Simulation summary

AlSiO<sub>3</sub>(OH) phase Egg, (10-2) surface plane, outermost layer O, subsurface O and SiH, from the bulk band edges by HSE => VBM depth below vacuum 9.39 eV
Gd3YO6 (R-3), (21-34) surface, ending in GdO2 over Gd, from the bulk band edges by HSE => VBM depth below vacuum 5.83 eV
Sc<sub>2</sub>Se<sub>3</sub> (C2/m), (10-1) surface plane, outermost layer Sc<sub>2</sub>Se<sub>3</sub>, subsurface Sc<sub>2</sub>Se<sub>3</sub>, from the bulk band edges by HSE => VBM depth below vacuum 5.68 eV
MgNi<sub>4</sub>O<sub>8</sub> (R-3m), (01-12) surface plane, outermost layer O, subsurface Ni<sub>2</sub>O<sub>2</sub>, from the bulk band edges by r2SCAN+U => VBM depth below vacuum 7.20 eV
orthorhombic Ca<sub>2</sub>Ge, (101) surface plane, outermost layer CaGe, subsurface Ca, from the bulk band edges by r²SCAN => VBM depth below vacuum 3.15 eV
BaLaCuS3 (Pnma), (101) surface, ending in Ba over S, S and S, from the bulk band edges by r²SCAN => VBM depth below vacuum 3.25 eV
BaLaAgTe<sub>3</sub> (Cmcm), (010) surface plane, outermost layer Ba, subsurface 2 Te, from the bulk band edges by HSE => VBM depth below vacuum 3.61 eV
SrSbAsO6 (P312), (0001) surface, ending in half a plane of Sr over 3 O, from the bulk band edges by r²SCAN => VBM depth below vacuum 4.65 eV
BiO<sub>2</sub> (Pnna), (010) surface plane, outermost layer a half-occupied layer of Bi, subsurface O, from the bulk band edges by HSE => VBM depth below vacuum 6.19 eV
CuWO<sub>4</sub> (P-1), (001) surface plane, outermost layer a half-occupied layer of O, subsurface WO<sub>2</sub>, from the bulk band edges by HSE => VBM depth below vacuum 9.04 eV
Sb<sub>8</sub>Se<sub>9</sub>S<sub>3</sub> (P-1), (001) surface plane, outermost layer 2 Se, subsurface 2 Sb and 2 Se, from the bulk band edges by HSE => VBM depth below vacuum 5.53 eV
KHTeOF4 (P21), (001) surface, ending in F over TeF, from the bulk band edges by HSE => VBM depth below vacuum 8.34 eV
Ba8V7O22 (C2/m), (001) surface, ending in Ba over O, from the bulk band edges by HSE (remark: The ionisation energy lies outside the usual range, so it may be wrong) => VBM depth below vacuum 2.66 eV
ScInS<sub>3</sub> (Cmc2<sub>1</sub>), (010) surface plane, outermost layer S, subsurface InS, from the bulk band edges by r2SCAN+rVV10 => VBM depth below vacuum 6.50 eV
SnP<sub>2</sub>S<sub>6</sub> (R3), (0001) surface plane, outermost layer 3 S, subsurface P, from the bulk band edges by HSE => VBM depth below vacuum 6.90 eV
AgBF<sub>4</sub> (Pnma), (100) surface plane, outermost layer F, subsurface Ag, from the bulk band edges by r²SCAN => VBM depth below vacuum 7.17 eV
K<sub>2</sub>HgO<sub>2</sub> (I4/mmm), (110) surface plane, outermost layer K<sub>2</sub>HgO<sub>2</sub>, subsurface K<sub>2</sub>HgO<sub>2</sub>, from the bulk band edges by r²SCAN => VBM depth below vacuum 4.32 eV
Sr<sub>4</sub>Mn<sub>3</sub>O<sub>10</sub> (Cmce), (100) surface plane, outermost layer a half-occupied layer of O, subsurface 2 O and Sr<sub>4</sub>Mn<sub>3</sub>O<sub>4</sub>, from the bulk band edges by r2SCAN+U => VBM depth below vacuum 6.32 eV
InOF (Fddd), (111) surface, ending in half a plane of F over In, from the bulk band edges by r²SCAN => VBM depth below vacuum 8.56 eV
stannite Cu<sub>2</sub>HgGeS<sub>4</sub> (I-42m), (110) surface plane, outermost layer a half-occupied layer of Cu, subsurface S, from the bulk band edges by HSE => VBM depth below vacuum 6.06 eV
(110) triclinic B2 Cu1 O16 S4 surface (P-1, no. 2), terminated by O over O, SO (out of SO₂), O (out of SO₂), O, B, S and 2 O, from the bulk band edges by r²SCAN => VBM depth below vacuum 9.32 eV
Sc2(HPO3)3 (P63/m), (11-22) surface, ending in H (out of H2O2) over O, O (out of PO), HO (out of HPO), Sc2PO, O, P (out of HPO), P (out of PO), HO2 (out of H2O2) and 2 O, from the bulk band edges by HSE => VBM depth below vacuum 8.15 eV
Sr3Lu2O6 (I4/mmm), (103) surface, ending in Sr over 2 O, from the bulk band edges by HSE => VBM depth below vacuum 4.07 eV
HgZnS<sub>2</sub> (Pmc2<sub>1</sub>), (010) surface plane, outermost layer HgS, subsurface Zn, from the bulk band edges by HSE => VBM depth below vacuum 6.31 eV
BeB<sub>12</sub>C<sub>2</sub> (R-3m), (10-14) surface plane, outermost layer a half-occupied layer of Be, subsurface 3 B, from the bulk band edges by HSE => VBM depth below vacuum 5.66 eV
CsTl (Fddd), (010) surface plane, outermost layer CsTl, subsurface Cs<sub>4</sub>Tl<sub>4</sub>, from the bulk band edges by HSE => VBM depth below vacuum 2.14 eV
LiCaGaN<sub>2</sub> (P2<sub>1</sub>/c), (010) surface plane, outermost layer CaGaN, subsurface LiN, from the bulk band edges by HSE => VBM depth below vacuum 4.31 eV
trirutile LiNbWO<sub>6</sub>, (110) surface plane, outermost layer O, subsurface 2 O, from the bulk band edges by r²SCAN => VBM depth below vacuum 7.70 eV
BaIr<sub>2</sub>Si<sub>9</sub> (C2/c), (010) surface plane, outermost layer a half-occupied layer of Si, subsurface Ba, from the bulk band edges by HSE => VBM depth below vacuum 4.79 eV
In<sub>3</sub>AlN<sub>4</sub> (Cm), (001) surface plane, outermost layer a half-occupied layer of In, subsurface In and N, from the bulk band edges by r²SCAN => VBM depth below vacuum 4.95 eV
Ba<sub>2</sub>NiF<sub>6</sub> (I4/mmm), (103) surface plane, outermost layer a half-occupied layer of F, subsurface F and F, from the bulk band edges by r2SCAN+U => VBM depth below vacuum 7.47 eV
SrCuScTe<sub>2</sub>S (Cmcm), (001) surface plane, outermost layer a half-occupied layer of SrCuS, subsurface Te, from the bulk band edges by HSE => VBM depth below vacuum 4.39 eV